{"compound": "rhombohedral Nb₃Co₄Zn", "space_group": "No. 166", "method": "PBEsol", "enthalpy of formation [eV per atom]": -0.11}
{"compound": "rhombohedral CsAg₂RhF₆", "space_group": "No. 148", "system": "+0.8% uniaxial strain along [11-20]", "method": "r²SCAN", "volume per atom [Å^3/atom]": 17.7}